At the r2SCAN meta-GGA level, NiV2Ge2 in C2/m shows a mean atomic volume of 13.6 Å³/atom. According to PET-OMAD-S+D3(BJ) (machine-learned potential), C6H9N3S2 in P21 (+3% biaxial strain in the (001) plane) has an E_strain of 0.907 meV per atom and a direction-averaged in-plane stress σ_ip (positive for tension) of 0.336 GPa. According to MS1, LiKPb2Cl6 in R3 has a harmonic mean of the directional hole effective masses of 0.873 m_e. At the DFT (PBEsol) level, Zr2Ti2CN3 in R3m (-1.2% uniaxial strain along [0001]) shows a D(E) averaged from about 0.2 eV below to about 0.2 eV above E_F of 0.340 states/eV per atom, an E_strain of 1.926 meV per atom and a uniaxial stress σ (positive in tension) of -4.575 GPa. According to r2SCAN meta-GGA, Mn5Rh in P4/mmm has a magnetic moment of 3.37 μB per atom. According to r2SCAN meta-GGA, VFe4AlSi2 in R3m (R3m order with 50% unlike pairs) has a mean atomic volume of 10.7 Å³/atom. At the DFT (PBEsol) level, HfPd8 in I4/mmm shows a C33 of 252.1 GPa, a C44 of 101.9 GPa, a Poisson's ratio (Voigt–Reuss–Hill average) of 0.343, a polycrystalline longitudinal sound velocity of 4.819 km s⁻¹, a transverse elastic wave velocity in the polycrystal of 2.354 km s⁻¹ and a Debye temperature (elastic) of 319.4 K. According to LAK, CoCuAl2 in I4/mmm (+2% uniaxial strain along [110], other dimensions held) has a D(E) averaged from about 0.2 eV below to about 0.2 eV above E_F of 0.483 states/eV per atom.